According to MACE-MPA-0+D3(BJ) (machine-learned potential), Y2InGaO6 (space group P-6m2) (remark: without LO-TO splitting) has an ω$_{max}$(Γ) of 700 cm^-1.
At the DFT (r2SCAN) level, YSc$_2$N$_3$ (space group I4/mmm) (+1.6% isotropic strain within the (001) plane) (remark: without LO-TO splitting) shows an ω$_{max}$(Γ) of 610 cm^-1.